formula, symmetry, case, theory, result
monoclinic Cd4HgZnS6, #8, pressure: 4 GPa, GGA-PBE, mean electron effective mass 0.11 electron masses
GeMoCSn, R3m, -, LAK, density of states within about 0.2 eV of the Fermi level 0.800 states/eV per atom; mean Fermi velocity 4.409 10⁵ m/s
cubic NiPt, #221, -, GGA-PBE, density of states within about 0.2 eV of the Fermi level 1.771 states/eV per atom; mean Fermi velocity 3.057 10⁵ m/s; energy relative to the CuPt type structure 46.80 meV/atom
monoclinic ordered Sn1.5Si1.5N4, #6, +2.4% isotropic strain within the (010) plane, DFT-LDA, mean electron effective mass 0.30 electron masses